DFT results

Calculations on the gas-phase dissociative electron attachment e⁻ + SnF4(C2H4) → SnF3(C2H4) + F⁻ with PBE0-D3(BJ)//ωB97X-D3(BJ) (remark: not checked against measurements) yield a thermochemical onset at 0 K of 1.05 eV.
Calculations on the gas-phase ion-pair formation e⁻ + Ga(EtCp) → Ga⁺ + EtCp⁻ + e⁻ with B2GP-PLYP-D3(BJ)//ωB97X-D3(BJ) (remark: not checked against measurements) yield a thermochemical onset at 0 K of 7.88 eV.
With B2GP-PLYP-D3(BJ)//ωB97X-D3(BJ), we obtain for the gas-phase dissociative ionization e⁻ + Ir(EtCp)(cod) → Ir(EtCp)⁺ + cod + 2 e⁻ (cod: 1,5-cyclooctadiene) (remark: not checked against measurements) a thermochemical onset at 0 K of 11.82 eV.
Calculations on the gas-phase dissociative ionization e⁻ + GeMe2F2 → GeMe2F + F⁺ + 2 e⁻ with B2GP-PLYP-D3(BJ)//ωB97X-D3(BJ) (remark: not checked against measurements) yield a thermochemical onset at 0 K of 23.09 eV.
With PBE0-D3(BJ)//ωB97X-D3(BJ), we obtain for the gas-phase DEA channel Mn(O2CH)2 + e⁻ → Mn(O2CH) + O2CH⁻ (remark: not checked against measurements) a thermochemical onset at 0 K of 1.36 eV.
Calculations on the gas-phase electron–BiH2 collision process yielding the BiH⁺ fragment ion, a neutral H atom and 2 free electrons with r²SCAN-D4//ωB97X-D3(BJ) (remark: not checked against measurements) yield a thermochemical onset at 0 K of 10.37 eV.
Calculations on the gas-phase dissociative ionization e⁻ + MoCl5(OMe2) → MoCl4(OMe2)⁺ + Cl + 2 e⁻ with r²SCAN-D4//ωB97X-D3(BJ) (remark: not checked against measurements) yield a thermochemical onset at 0 K of 9.98 eV.
Calculations on AgI(g) + e⁻ → Ag⁻(g) + I(g) with ωB97M-V//ωB97X-D3(BJ) (remark: not checked against measurements; includes a large, rough spin-orbit shift) yield a thermochemical onset at 0 K of 1.37 eV.
With PBE0-D3(BJ)//ωB97X-D3(BJ), we obtain for neutral loss of H2O on electron ionization of gaseous ZrCl4(OH2) (products: ZrCl4⁺ + H2O + 2 e⁻) (remark: not checked against measurements) a thermochemical onset at 0 K of 11.70 eV.
With r²SCAN-D4//ωB97X-D3(BJ), we obtain for the gas-phase dissociative electron attachment e⁻ + SeH(OtBu) → Se(OtBu)⁻ + H (remark: not checked against measurements) a thermochemical onset at 0 K of 1.15 eV.
With B2GP-PLYP-D3(BJ)//ωB97X-D3(BJ), we obtain for the gas-phase dissociative electron attachment e⁻ + AlBrI → AlBr + I⁻ (remark: not checked against measurements) a thermochemical onset at 0 K of -1.27 eV.
Calculations on the gas-phase dissociative ionization e⁻ + CuH(vtms) → CuH + SiMe3(vinyl)⁺ + 2 e⁻ (vtms: vinyltrimethylsilane) with r²SCAN-D4//ωB97X-D3(BJ) (remark: not checked against measurements) yield a thermochemical onset at 0 K of 10.31 eV.
Calculations on the gas-phase DEA channel ZnF(NH2) + e⁻ → ZnF + NH2⁻ with B2GP-PLYP-D3(BJ)//ωB97X-D3(BJ) (remark: not checked against measurements) yield a thermochemical onset at 0 K of 2.83 eV.
Calculations on the gas-phase dissociative electron attachment e⁻ + Si(OH)(OMe)2 → Si(OMe)2 + OH⁻ with PBE0-D3(BJ)//ωB97X-D3(BJ) (remark: not checked against measurements) yield a thermochemical onset at 0 K of 1.82 eV.
With r²SCAN-D4//ωB97X-D3(BJ), we obtain for the gas-phase dissociative ionization e⁻ + GeH3(OMe) → GeH3⁺ + OCH3 + 2 e⁻ (remark: not checked against measurements) a thermochemical onset at 0 K of 11.58 eV.
With PBE0-D3(BJ)//ωB97X-D3(BJ), we obtain for the gas-phase ion-pair formation e⁻ + CrO → Cr⁺ + O⁻ + e⁻ (remark: not checked against measurements) a thermochemical onset at 0 K of 9.83 eV.
With PBE0-D3(BJ)//ωB97X-D3(BJ), we obtain for the gas-phase dissociative electron attachment e⁻ + BMe2(OAc) → BMe(OAc) + CH3⁻ (remark: not checked against measurements) a thermochemical onset at 0 K of 3.45 eV.
With PBE0-D3(BJ)//ωB97X-D3(BJ), we obtain for the gas-phase dissociative ionization e⁻ + In(allyl)3 → In(allyl)2 + allyl⁺ + 2 e⁻ (remark: not checked against measurements) a thermochemical onset at 0 K of 9.92 eV.
Calculations on the gas-phase dissociative electron attachment e⁻ + BMe2(NCO) → BMe(NCO) + CH3⁻ with ωB97M-V//ωB97X-D3(BJ) (remark: not checked against measurements) yield a thermochemical onset at 0 K of 4.39 eV.
With ωB97M-V//ωB97X-D3(BJ), we obtain for H⁻ formation from gaseous CuHCl by electron-induced ion-pair dissociation, leaving CuCl⁺ (remark: not checked against measurements) a thermochemical onset at 0 K of 10.75 eV.
Calculations on the electron-induced loss of a singly charged bromine cation from gas-phase CHBr2 leaving neutral CHBr and 2 free electrons with ωB97M-V//ωB97X-D3(BJ) (remark: not checked against measurements; a ground state's spin is unsure) yield a thermochemical onset at 0 K of 14.61 eV.
Calculations on the gas-phase electron–WCl4(OH) collision process yielding the WCl3(OH)⁺ fragment ion, a neutral Cl atom and 2 free electrons with r²SCAN-D4//ωB97X-D3(BJ) (remark: not checked against measurements) yield a thermochemical onset at 0 K of 10.86 eV.
With PBE0-D3(BJ)//ωB97X-D3(BJ), we obtain for the gas-phase dissociative electron attachment e⁻ + Hf(NMe2)3(OMe) → Hf(NMe2)3 + OCH3⁻ (remark: not checked against measurements) a thermochemical onset at 0 K of 3.67 eV.
With B2GP-PLYP-D3(BJ)//ωB97X-D3(BJ), we obtain for the gas-phase dissociative ionization e⁻ + Fe(CO)4(SMe2) → Fe(CO)4 + Me2S⁺ + 2 e⁻ (remark: not checked against measurements; the double hybrid and the other functionals disagree; a ground state's spin is unsure; spin-contaminated) a thermochemical onset at 0 K of 11.35 eV.